clean Al(111) surface, surface Al atom (bonded to 7 Al, and to C of the adsorbate; 0.2 Å above the adsorbate-free surface's top heavy atom) beside the adsorbed product of the step OMe* → H2C=O* + H* (earlier: OMe is adsorbed alone), surface coverage 0.91 nm⁻² by r2SCAN+rVV10 (remark: the product may have lower forms) => minimum Al–Al bond length 2.66 Å, d$_{max}$(Al–Al) 2.98 Å, Al–C bond length to the adsorbate 2.01 Å